| compound | symmetry | theory | D_calc [g/cc] | nearest-neighbor distance averaged over all atoms [Å] | length of lattice vector a [Å] | lattice parameter b [Å] | c-axis length [Å] | β angle of the conventional unit cell [degrees] |
|---|---|---|---|---|---|---|---|---|
| Re4Se3Te5 | Pm | r2SCAN+D3(BJ) | 9.567 | 2.602 | 6.059 | 3.387 | 13.71 | 91.52 |